Computed values

optB88-vdW//rev-vdW-DF2 run on the reaction Ru(Me-amd)2(CO)2* → Ru(Me-amd)2(CO)* + CO* on Ru(0001) precovered with 10.1 H per nm², 1.59 nm² cell, Me-amd: N,N'-dimethylacetamidinate (remark: the same calculation in rev-vdW-DF2 missed its lab check on clean surfaces' barriers; the search may have missed a lower arrangement of the layer) finished: activation energy (E_a) relative to the adsorbed reactant state = 0.20 eV
ωB97X-D3(BJ) run on gaseous SnEt2⁺, doublet, cation of: diethyltin finished: r(Sn-C) (center to ligand) = 2.154 angstrom, θ(C–Sn–C) = 114 °
HSE06-D3(BJ)//r2SCAN+rVV10 run on MgCl2(10-14) surface, reaction Mg* + 2 Cl* + 2 CH3OH(g) → Mg vacancy + Mg(OCH3)2(g) + 2 HCl(g) at a top Mg atom (originally bonded to 5 Cl), 1.56 nm² slab cell (remark: r2SCAN+rVV10 missed its lab check on which materials etch) finished: total reaction energy per atom removed = 5.31 eV
r2SCAN on r2SCAN+rVV10 geometries run on bare m-ZrO2(-111) surface, C atom (bonded to O and 2 C, and to O of the surface) of intact adsorbed hexafluoroacetylacetone (enol), coverage = 0.75/nm2 (remark: at best metastable, as a reacted form is lower) finished: ground-state q_Bader(C) = 1.09 e, net Bader charge of the core-ionized carbon atom, core-hole charge included = -0.02 e, core-hole-induced increase in the adsorbate's Bader electron count (overestimates CT) = 0.66